First-principles data

Task: estimate the r2SCAN+rVV10 result for 3-hexyne adsorbed on pristine Cu(111) (0.88 nm² supercell).
Answer: d_min(C_molecule–Cu_surface) 2.06 Å, largest adsorption-induced C–C bond stretch in the molecule 14 % and net molecular charge in the adsorbed state (Bader partitioning) -0.64 e

Q: What does RPBE ΔSCF on r2SCAN+rVV10 geometries give for a C atom (bonded to 3 H and S) of intact adsorbed MeSH on Mo(110), with half a layer of O in threefold hollows (2×1) (coverage 0.89 per nm²) (remark: its lab check passed, but had no case like this; at best metastable, as a reacted form is lower)?
A: The EB(C 1s) (EF = 0, calibrated to one experimental line) is 285.20 eV.

Task: estimate the r2SCAN+rVV10 result for a substrate-free HfO2 film 8 cation layers thick, cut parallel to the (201) plane of the antipolar Pbca crystal (indexing cell: 10.0 × 5.2 × 5.0 Å, adsorbates: none) (remark: not checked against measurements).
Answer: effective coordination number (ECN) in cation layer 1 from the surface, top and bottom averaged 4.9, effective coordination number (ECN) in cation layer 2 from the surface, top and bottom averaged 6.6, effective coordination number (ECN) in cation layer 3 from the surface, top and bottom averaged 6.9 and effective coordination number (ECN) in cation layer 4 from the surface, top and bottom averaged 6.8

Experiment gives RhSi (P213) a formation enthalpy of -122.17 kJ/mol.
Q: What does rev-vdW-DF2 give for RhSi (rhodium silicide) [No. 62]?
A: The ΔEf is -0.78 eV atom⁻¹.

Q: What does r2SCAN+rVV10 give for a 5-layer stack of BN in Ab Bc Ca Bc Cb stacking (sites lettered from the bottom, anions in capitals) (remark: not checked against measurements)?
A: The CBM energy at the M point referenced to the top-surface vacuum level is -1.212 eV, the layer 1 contribution to the CBM (layers counted from the bottom) is 6 %, the layer 2 contribution to the CBM (layers counted from the bottom) is 20 %, the layer 3 contribution to the CBM (layers counted from the bottom) is 50 %, the layer 4 contribution to the CBM (layers counted from the bottom) is 19 % and the layer 5 contribution to the CBM (layers counted from the bottom) is 5 %.

Task: estimate the r2SCAN+rVV10 on rev-vdW-DF2 geometries result for an ordered monolayer of the carboxylic acid C19H38O2 (R-COOH → RCOO* + ½ H2, R = octadecyl) on clean tantalum (110) surface (surface density 3.72 molecules per nm², 2 in each cell) (remark: this kind of calculation missed its lab check; such changes were mostly too negative; a carboxylate has bent over, and binds through its carbon too).
Answer: ΔWF upon coating -1.99 eV

Q: What does r2SCAN on r2SCAN+rVV10 geometries give for a Si atom (in C3H9Si; bonded to 3 C, and to O of the surface) of the adsorbed product of the step O-H* + SiMe3(NMe2) → O-SiMe3* + HNMe2 on Si(111) with a full monolayer of OH in on-top sites (θ = 0.87 nm⁻²) (remark: an idealized termination; the product may have lower forms)?
A: The Bader atomic charge q(Si) in the electronic ground state is 2.91 e, the Bader charge of Si with the core hole (hole charge included) is 2.25 e and the adsorbate's uptake of Bader electrons in response to core ionisation (overstates the charge transfer) is 0.22.

Q: What does r2SCAN+rVV10 give for layered hexagonal (held flat) GaN with La on 25% of the cation sites (stress-free, one quasi-random Ga36La12N48 cell) (remark: not checked against measurements)?
A: The relative energy with respect to the wurtzite phase is 377.4 meV per formula unit.

Task: estimate the r2SCAN result for platinum replacing cobalt (Pt_{Co}) in CoSi (cobalt monosilicide) [No. 198].
Answer: point-defect relaxation volume from a 216-site supercell calculation 7.5 Å^3, separation between the defect atom and its nearest Si neighbour 2.41 Å and Bader charge of the Pt defect atom -1.77 e

Q: What does B3LYP-D4/C-PCM give for the second intermediate in the aqueous cleavage of the B-F bond of [B(OH)3-F]⁻ by water (helped by HF) (3 further explicit waters, etchant at 1 mol/L, dissociative path; at this point: with the bond broken and nothing in its place)?
A: The B–F(leaving group) distance is 4.468 Å.

Task: estimate the r2SCAN+rVV10 result for the reaction [C6H5N]H* + RuCp2 → [C6H5N]Ru(C5H5)* + CpH (RuCp2 = bis(cyclopentadienyl)ruthenium) at a full inhibitor layer of aniline (bound by aniline → C6H6N* + ½ H2; 1.9 per nm²) on pristine Ru(0001) (1.57 nm² supercell).
Answer: transition-state H–C distance (reacting atoms) 1.30 Å, transition-state Ru–N distance (reacting atoms) 2.05 Å, transition-state N–H distance (reacting atoms) 1.49 Å, shortest of 5 reacting Ru–C distances in the TS geometry 2.14 Å and transition-state Ru···C separation, maximum of 5 reacting pairs 3.20 Å

Task: estimate the LAK on r2SCAN geometries result for an O atom (bonded to 3 In and 1 Zn; 2.93 Å from the defect) at interstitial H (charge -1; as H on metal; nearest metals In at 1.8 Å, In at 1.9 Å, Zn at 3.1 Å, In at 3.3 Å and Ga at 3.3 Å) in amorphous In-Ga-Zn oxide (In:Ga:Zn = 4:1:1) (remark: such values missed their lab check; a learned potential made the glass; usually not the lowest form at this charge).
Answer: ¹⁷O quadrupolar coupling constant C_Q 3.05 MHz

Task: estimate the one-shot HSE06 on r2SCAN+rVV10 orbitals and geometries result for the 8-cation-layer α-Al2O3(01-12) slab (corundum, R-3c) in vacuum (indexed in a 4.8 × 4.8 × 13.0 Å basis, double-sided H2O adsorption, 3 per side per 24 Å² cell) (remark: this method missed its lab check; some molecules are loosely bound and turn easily; sensitive to the arrangement of H; the k-mesh can miss a band edge).
Answer: IP (bulk VBM, average of both sides) 7.10 eV

Q: What does r2SCAN+rVV10 give for the etch step *GeF2 + HF(g) → *GeF2-F + H (on 1 O) (HF splitting its H-F bond) on fluorinated rutile GeO2(110), with 5.6 terminal F and 5.6 bridging F per nm² (at a site with one Ge that starts bonded to O at 1.84, O at 1.84, O at 1.86, O at 1.86, F at 1.92 and F at 1.92 Å, 1.07 nm² cell) (remark: not checked against measurements; other bonds change too; sensitive to the slab's thickness; the product isn't quite the equation's)?
A: The E(product) − E(separated reactants) is 1.29 eV.

Task: estimate the ωB97M-V//ωB97X-D3(BJ) result for the gas-phase ion-pair formation e⁻ + SiH2Et2 → SiH2Et⁻ + C2H5⁺ + e⁻ (remark: not checked against measurements).
Answer: thermochemical reaction threshold ΔE(0 K) 10.42 eV

Q: What does r2SCAN give for the N_O defect in a-In-Ga-O (In/Ga = 1/1) (charge state 0, N–Ga bond lengths 1.89, 1.93 and 2.00 Å) (remark: a learned potential made the glass)?
A: The net charge on that N (Bader partitioning) is -1.17 e.

Task: estimate the r2SCAN result for V_Cu-V_Al divacancy in Cu2Al3 [No. 164] (remark: not checked against measurements; its lowest form is 2 × Cu vacancy plus Cu on Al's site; a lower path may exist).
Answer: activation volume of migration in the basal plane 5.2 Å^3, Vineyard attempt frequency in the basal plane 2.2 THz and modulus of the saddle-point imaginary phonon frequency for migration perpendicular to the c axis 2.2 THz

Q: What does r2SCAN + Boltzmann transport with electron-phonon scattering give for Cs (cesium) [No. 194]?
A: The electrical resistivity due to phonon scattering at 295 K, current along a is 7.24 uOhm cm, the electrical resistivity due to phonon scattering at 295 K, current along c is 7.13 uOhm cm, the phonon-limited electrical resistivity at 295 K from the direction-averaged conductivity is 7.21 uOhm cm and the phonon-limited electron mean free path at 295 K, calculated as ρλ divided by the phonon-limited resistivity is 44.2 nm.

Q: What does transition-state theory on HSE06-D3(BJ)//r2SCAN+rVV10 give for the reaction SiH2Cl2 → SiH2Cl* + Cl* on clean germanium (100) surface with p(2×2) ordering of buckled dimers (1.28 nm² slab cell, gas phase at 10 Pa) (remark: r2SCAN+rVV10 missed its lab check on sticking probabilities; a by-product's leaving isn't counted; a lower path may exist; the product can fall back, so it assumes a further step that takes 1 s)?
A: The base-10 logarithm of the per-site net rate in s⁻¹ at 150 °C, assuming no competing reactions is 3.3, the base-10 logarithm of the per-site net rate in s⁻¹ at 250 °C, assuming no competing reactions is 2.2, the base-10 logarithm of the per-site net rate in s⁻¹ at 350 °C, assuming no competing reactions is 0.1 and the base-10 logarithm of the per-site net rate in s⁻¹ at 450 °C, assuming no competing reactions is -1.5.

Q: What does B3LYP-D4/C-PCM with no outer waters give for aqueous [Nb(O2)3(H2O)]⁻ (roughly capped octahedral, singlet, ligand bound by 6 O; ligand, in any protonation state: peroxide)?
A: The O–H bond length for the most positively charged H is 0.973 Å, the ZPVE is 107.6 kJ mol⁻¹ and the niobium coordination number (CN) is 7.

Task: estimate the r2SCAN+rVV10 result for the reaction N-H* + Ru(tmm)(CO)3 → N-Ru(CO)3(tmm·H)* (Ru(tmm)(CO)3 = tricarbonyl(trimethylenemethane)ruthenium) at a full inhibitor layer of acetylacetone (enol) (bound by Hacac + NH2* → C5H7O2* + NH3; 3.4 per nm²), less one molecule per cell, on amorphous Si3N4 with 4.3 NH2 and 4.3 NH per nm² (1.16 nm² cell) (remark: not checked against measurements; its edge-sharing tetrahedra may be unusually reactive; one patch of a glass that a learned potential made; the slab has a lower form).
Answer: saddle-point energy relative to the isolated reactants 2.10 eV, reaction barrier from the adsorbed state 2.75 eV and shift of the transition-state energy by the inhibitor, inhibited less uninhibited surface, each at its best site 1.72 eV

Task: estimate the transition-state theory on r2SCAN+rVV10 result for one Ar atom in standard-density a-SiO2 network prepared by the bond-switch technique (at one supercell's bottleneck, ringed by 7 Si and 7 O atoms and centred 2.22 Å from the nearest atom of the empty host, with a closest Ar–O contact of 2.62 Å) (remark: this method missed its lab check on average over such films; the glass is a bond-switching model; uncertain by an order of magnitude or more; this model of silica is too open, and so too permeable).
Answer: base-10 logarithm of the gas permeability of that cell in mol/(m·s·Pa) at 25 °C in the dilute limit -36.9, base-10 logarithm of the gas permeability of that cell in mol/(m·s·Pa) at 200 °C in the dilute limit -28.5, base-10 logarithm of the gas permeability of that cell in mol/(m·s·Pa) at 400 °C in the dilute limit -24.3 and base-10 logarithm of the gas permeability of that cell in mol/(m·s·Pa) at 900 °C in the dilute limit -20.0

Task: estimate the ωB97X-D3(BJ) result for gaseous PtI2 (name: platinum diiodide).
Answer: distance from central Pt to ligand I 2.440 Å and I–Pt–I angle 180 deg

Q: What does PBE0-D3(BJ)/SMD//B3LYP-D4 with no outer waters give for the aqueous conversion of [Cu(C5H5N)(H2O)2]⁺ (distorted T-shaped, singlet, ligand bound by 1 ring N) to [Cu(C5H5N)(H2O)3]⁺ (tetrahedral, singlet, ligand bound by 1 ring N) (balanced by liquid water; ligand, in any protonation state: pyridine) (remark: not checked against measurements)?
A: The ΔG° at 25 °C is 8.3 kJ mol⁻¹.

Q: What does ωB97M-V/SMD//B3LYP-D4 give for the second intermediate in the aqueous cleavage of the Si-N bond of Si(OH)2-NH in the ring Si(OH)2NH(SiH2NH)3 (a cluster model of silicon nitride) by water (helped by H3PO4) (3 further explicit waters, etchant at 1 mol/L, associative path; at this point: adduct)?
A: The Si–N(leaving group) Wiberg bond index is 0.39, the central Si atomic charge (IAO) is 1.80 e and the IAO partial charge of the leaving nitrogen atom is -0.94 e.

Task: estimate the DD-PBE0 result for the Cl_O defect in a-In-Ga-O (In/Ga = 2/1) (in place of an O atom that was bonded to two Ga (1.87, 1.89 Å) and two In (2.41, 2.47 Å)) (remark: a learned potential made the glass; not checked against measurements; one site in one model).
Answer: reaction energy for filling the oxygen vacancy with ½Cl2 (charge state 0 → +1, Fermi level at the CBM, negative if favorable) -1.52 eV and reaction energy for filling the oxygen vacancy with ½Cl2 (charge state +2 → +1, Fermi level at the CBM, negative if favorable) -1.60 eV

Task: estimate the LAK on r2SCAN geometries result for an O atom (bonded to 2 In, 1 Ga and 1 Zn; 3.38 Å from the defect) at interstitial H (charge -1; as a hydroxyl; nearest metals In at 2.5 Å, In at 2.7 Å, Zn at 2.8 Å, Zn at 2.8 Å and In at 2.9 Å) in amorphous In-Ga-Zn oxide (In:Ga:Zn = 2:1:1) (remark: such values missed their lab check; a learned potential made the glass; the structure isn't a minimum in HSE06; metals trap two of the electrons, and in HSE06 such forms are almost never as stable as charge +1; includes a lasting rearrangement of the glass).
Answer: ¹⁷O quadrupolar coupling constant C_Q 1.62 MHz

Q: What does HSE06 on r2SCAN geometries give for an In atom (neighbours O at 2.11, 2.12, 2.17, 2.18, 2.24 and 2.51 Å; nearest metal Ga at 3.08 Å; 5.15 Å from the defect) at an O vacancy holding one H (charge 0; as H on metal; the missing O was bonded to 2 Ga and 1 Zn; nearest metals Zn at 1.8 Å, Ga at 1.9 Å, Ga at 1.9 Å, Zn at 3.2 Å and In at 3.3 Å) in InGaZnO4 with an amorphous structure (remark: a learned potential made the glass; it may ionize in a larger cell; this form is never the stable one in HSE06)?
A: The integrated s spin density within the atom's PAW sphere is 0.007 electrons, the p spin population ρp inside the atom's PAW sphere is 0.004 electrons and the d contribution to the atomic spin moment inside the PAW sphere is 0.001 electrons.

Task: estimate the HSE06 result for oxygen vacancy with incorporated nitrogen near the interface between amorphous Al2O3 and the amorphous InGa3Zn2O8 beneath it (1.1 Å from interface 1 on the amorphous InGa3Zn2O8 side) (remark: one site in one model; the glass itself may hold the carrier; includes a wider rearrangement of the stack; an unsure charge correction; its depth differs with its charge; this method missed its lab check).
Answer: +4/+2 trap level above the valence band edge of amorphous InGa3Zn2O8 1.88 eV

Task: estimate the HSE06 result for a hydrogen substitutional (H_{C}) in cubic diamond (carbon) (neutral defect with 1 unpaired electron, hydrogen relaxed off-center) (remark: its small supercell probably lowers the symmetry; from a small supercell, whose images affect the defect strongly).
Answer: H self-force constant along the softest principal axis 5.6 eV/Å², middle eigenvalue of the on-site force-constant matrix of H 6.3 eV/Å² and on-site IFC of H (stiffest axis) 33.0 eV/Å²

Task: estimate the transition-state theory on HSE06-D3(BJ)//r2SCAN+rVV10 result for the reaction Ru(tmm)(CO)3 → Ru(tmm)(CO)2* + CO (Ru(tmm)(CO)3 = tricarbonyl(trimethylenemethane)ruthenium) at a full inhibitor layer of ethanol (bound by EtOH + OH* → C2H5O* + H2O; 4.7 per nm²) on OH-terminated amorphous Ta2O5 (4.7 OH nm⁻²) (1.27 nm² slab cell, gas phase at 10 Pa) (remark: not checked against measurements; a surface atom is drawn up, over an unknown barrier; from a constrained structure, not a true saddle; one patch of a glass that a learned potential made; the final products' energy is unknown; the slab has a lower form; with estimated vibrations).
Answer: base-10 logarithm of the per-site net rate in s⁻¹ at 150 °C, assuming no competing reactions -39.9, base-10 logarithm of the per-site net rate in s⁻¹ at 250 °C, assuming no competing reactions -32.5 and base-10 logarithm of the per-site net rate in s⁻¹ at 350 °C, assuming no competing reactions -27.4

Q: What does PBEsol + Boltzmann transport with a constant mean free path give for ZrGa2 [No. 65] (r2SCAN-optimized geometry with lattice parameters a < c < b) (remark: the same calculation in r2SCAN missed its lab check)?
A: The nH(295 K) from the magnitude of the mean Hall coefficient is 1.58 ×10²² cm⁻³ and the Hall mobility per nm of mean free path at 295 K is 2.16 cm² V⁻¹ s⁻¹.